CdHgZn3Te5 (R3m, No. 160) was studied in PET-OMat-S (machine-learned potential) (remark: without LO-TO splitting), where its highest zone-center phonon equals 180 cm-1.
K2CdGeSe2S2 (C2, No. 5) was studied in SCAN (remark: doubtful), where its hole mass (harmonic mean over directions) equals 0.887 m_e.
HfZrTi2Fe4Ir4Ga4 (I-42m) was studied in AM05, where its density of states within about 0.4 eV of the Fermi level equals 0.367 states/eV per atom.
A sheet of AgHS (Aem2) (4 layers) was studied in r2SCAN+D3(BJ), where its hole mass (harmonic mean over directions) equals 0.414 m_e.
VW3Rh8 (C2/m, No. 12) was studied in SOGGA11 (remark: doubtful: it includes the strain energy of another functional's geometry), where its formation energy equals -0.2 eV/atom.
Within mBJ, an O_i^{0} center in Ge3SiO8 (C2, No. 5) (supercell of 24 atoms) is found to have a theoretical widest gap near the Fermi level of 5.540 eV and a theoretical gap between filled and empty levels of 5.540 eV.
Within GGA-PBEsol, a B_i^{0} center in Hf3Ti2Pt3 (P6_3/mcm, No. 193) (supercell of 32 atoms) is found to have a density of states within about 0.4 eV of the Fermi level of 0.913 states/eV per atom.
Within r²SCAN, the (100) surface of CaNiPN (P4/nmm) (7.2 Å film) is found to have a density of states within about 0.2 eV of the Fermi level of 0.405 states/eV per atom.
Cl substituting for As in GeAs2Te4 (R-3m) (1 in 8) was studied in rev-vdW-DF2, where its lattice constant a equals 4.172 Å, its lattice constant c equals 38.75 Å, its mean distance from the doped site to its 6 nearest neighbours equals 3.197 Å and its change in volume per atom equals 0.126 %.
W substituting for Cd in chalcopyrite CdSiAs2 (I-42d) (1 in 8) was studied in HSE, where its theoretical gap between filled and empty levels equals 0.850 eV.
A V_W^{0} center in FrLiWO4 (I-4, No. 82) (supercell of 28 atoms) was studied in PBEsol+SOC (remark: doubtful: the cell's symmetry or starting geometry may have kept it from a lower structure), where its theoretical widest gap near the Fermi level equals 2.111 eV and its theoretical gap between filled and empty levels equals 2.111 eV.
YRuIrSi2 (I-4m2, No. 119) was studied in GGA-PBEsol, where its density of states within about 0.4 eV of the Fermi level equals 0.349 states/eV per atom, its shear modulus (Hill average) equals 103.8 GPa, its Young's modulus (Hill average) equals 261.0 GPa, its elastic constant C11 equals 318.0 GPa, its elastic constant C12 equals 132.3 GPa and its elastic constant C13 equals 106.1 GPa.
A V_Pd^{0} center (site 3 of 3) in Mg6Pd5Sn (C2/m, No. 12) (supercell of 24 atoms) was studied in r²SCAN, where its mean outward shift of the defect site's first shell of neighbours equals 0.005 Å and its largest shift of a host atom equals 0.088 Å.
The (001) surface of BiF3 (Cmcm) (10.9 Å film) was studied in HISS+SOC (remark: doubtful: it includes the strain energy of another functional's geometry), where its surface energy equals 0.3 J/m2.
Within LDA, L12 VPd3 is found to have a density of states within about 0.2 eV of the Fermi level of 1.197 states/eV per atom, a mean Fermi velocity of 2.106 10⁵ m/s, a spin polarisation near the Fermi level of 89.24 % and a largest spin moment on one atom of 1.295 μB.
Within GGA-PBEsol, a (0 1 0) slab of TiNb2Mo6 (P-1, No. 2) (13.3 Å thick film) is found to have a density of states within about 0.2 eV of the Fermi level of 0.813 states/eV per atom.
A slab model of the (11-20) surface of BaPdAgZn (~9 Å thick) was studied in HSE, where its theoretical band gap equals 0.0 eV.
YTa7Se4 (C2/m) (close pair) was studied in r2SCAN+D3(BJ), where its density of states within about 0.4 eV of the Fermi level equals 0.534 states/eV per atom and its interaction energy of the pair (negative for attraction) equals -0.265 eV.
Within PET-MAD-S 1.6 (machine-learned potential), a H_i^{0} center in TiTaMo2 (P4mm, No. 99) (relative to the pure elements, supercell of 32 atoms) is found to have a formation energy of -0.6 eV.
Within r2SCAN+D3(BJ), Bi substituting for Se (site 2 of 3) in Cd2Zn4S3Se3 (Pmm2) (1 in 6) (remark: doubtful) is found to have a substitution energy of 3.0 eV.
A (0 1 0) slab of BaN6 (P2_1/m, No. 11) (4.3 Å thick film) was studied in MS1, where its electron affinity equals 1.7 eV.
Ca6Sn2O (P-3m1, No. 164) was studied in HSE (remark: doubtful: it includes the strain energy of another functional's geometry), where its formation energy equals -1.1 eV/atom.
Within OFR2, Ta2NbAl9 (I4/mmm) is found to have a density of states within about 0.4 eV of the Fermi level of 0.174 states/eV per atom.
The (110) surface of Pd5Au4Bi (P4/mmm) (4.7 Å film) was studied in WC, where its work function equals 5.1 eV.
Within r2SCAN+rVV10, a neutral O interstitial in LaCoGeN (P4/nmm) (32-atom cell) is found to have a density of states within about 0.4 eV of the Fermi level of 0.374 states/eV per atom.
Within SevenNet-l3i5 (machine-learned potential), Y2ScTi3Pt3 (Amm2) is found to have a transverse speed of sound in a polycrystal of 1.569 km/s and an elastic Debye temperature of 194.4 K.
Co2Cu5 (I4/mmm, No. 139) was studied in MEAM (force field), where its lowest optical phonon at the zone centre (negative if imaginary) equals 72.82 cm⁻¹.
In5GaP5As (Pmm2, No. 25) was studied in M06-SX, where its theoretical widest gap near the Fermi level equals 1.329 eV and its theoretical gap between filled and empty levels equals 1.329 eV.
ScMoC2 (P63/mmc) was studied in r²SCAN, where its density of states within about 0.2 eV of the Fermi level equals 0.626 states/eV per atom.
Within GGA-PBEsol, a slab model of the (100) surface of TlHBr2 (about 7 Å thick, orientation given in the ordered crystal's axes, with iodine in place of the outermost bromine) is found to have an electron affinity of 3.3 eV.
Within r2SCAN+rVV10, a (10-11) slab of Sc4S (R-3m, No. 166) (5.8 Å thick film) (remark: doubtful: the cells may differ in a second way, such as a distortion that only some of them made, so their differences needn't come from the stated change) is found to have a density of states within about 0.2 eV of the Fermi level of 1.294 states/eV per atom.
Within GGA-PBEsol, Fe substituting for Pt in HfPtSi (Pnma) (1 in 8) (remark: doubtful: the moment doesn't fit the electron count, so bands are partly filled on this k-mesh) is found to have a theoretical gap between filled and empty levels of 0.000 eV.